First-principles data

Calculations on the band of the C-H stretch of CH3 bonded to Si (one mode per cell) on amorphous SiO2 with 4.1 Si-CH3 per nm² (1.5 nm² cell) with PBEsol (remark: not checked against measurements; one small patch, and a learned potential made the glass; rough, from few k-points) yield an in-plane infrared intensity I_x + I_y per cell of 4.0 km/mol.
Calculations on the band of the antisymmetric deformation of SiH3 bonded to Si (2 modes per cell) at the reacting site after the step Si2H6(g) → Si2H5* + H* (at the two atoms of one dimer (bare Si and bare Si)) on Si(001)-(2×1):H surface (termination intact outside the sites involved) (2.4 nm² cell) with PBEsol (remark: not checked against measurements; the product may have lower forms) yield an out-of-plane IR intensity per cell of 33 km/mol.
Calculations on the band of the C-H stretch of CH3 bonded to C (the highest in wavenumber of 3 such; one mode per cell) at the reacting site after the step Hf(NEtMe)4 → Hf(NEtMe)3* + NEtMe* on bare beta-Si3N4 (0001) (1.5 nm² cell) with PBEsol (remark: not checked against measurements; the product may have lower forms; rough, from few k-points) yield an in-plane infrared intensity I_x + I_y per cell of 29 km/mol.